Computed values

Crystal	Space group	System	Method	Remark	Result	experiment
AlAs₂In	P1	Mg_In defect (site 2 of 3), 1 out of 6	r²SCAN	-	calculated widest DOS gap near the Fermi level EF 1.163 eV; calculated energy separation between the highest filled and lowest empty states 0.000 eV	-
(1 0 0)-oriented Ni₂S₂Tl surface	I4/mmm	3.7 Å thick film	r²SCAN	doubtful: it includes the strain energy of another functional's geometry	surface energy σ 0.4 J/m²	-
(1 0 0)-oriented Cd₃STe₂ surface	I-4m2	6.8 Å thick film	GGA-PBEsol	-	calculated band gap 1.2 eV	-
LiBGeO4	I-4	(100) surface, 4.5 Å film	r²SCAN	-	surface energy σ 1.5 J/m²	-
Ge₂SSe	P2₁/m	two-dimensional structure, 1-layer-thick film	GGA-PBE	-	electron affinity (EA) 3.3 eV	-
Sc3AlN4	R-3m	(11-20) surface, 6.3 Å film	SCAN	-	ionization potential 3.9 eV	-
(10-10)-oriented 4H-silicon carbide surface	P6₃mc	d_slab = 5.3 Å, hydrogen termination	PBE0@PBE	-	calculated smallest direct gap 4.882 eV	bulk SiC (3C, F-43m): smallest direct gap = 6.0 eV (298 K)
HfTi3	P63/mmc	(0001) surface, 7.0 Å film	GGA-PBEsol	-	electron work function 4.5 eV	-
CoFe₂Mn₂	C2/m	-	PET-OMat-S (machine-learned potential)	-	lowest ω_opt(Γ) (< 0 if imaginary) 144.6 cm⁻¹	-
VMnSi4	C2/m	-	MACE-MPA-0 (machine-learned potential)	without LO-TO splitting	highest phonon wavenumber at q = 0 (without LO–TO splitting) 375 cm⁻¹	-
(1 0 0)-oriented FeB-type titanium monosilicide surface	-	12.9 Å thick film	LDA	doubtful: it includes the strain energy of another functional's geometry	surface energy σ 2.8 J/m²	-
CdO₆Se₂Zn	P2₁/c	-	LDA	doubtful	conduction-band effective mass 0.56 m₀	-